{"formula": "Ca3RuN3", "sg": "Cmcm", "xc": "HSE06 hybrid DFT", "computed energy gap [eV]": 0.80}
{"formula": "monoclinic ordered AgGa2.5Al2.5", "sg": "C2/m", "xc": "r2SCAN meta-GGA", "computed energy gap [eV]": 0.00}
{"formula": "Na2NiMn2O6", "sg": "C2/m", "xc": "r2SCAN+U", "computed energy gap [eV]": 1.94}
{"formula": "triclinic C15H14N3O2Pd", "sg": "P-1", "xc": "r2SCAN+rVV10", "computed energy gap [eV]": 1.72}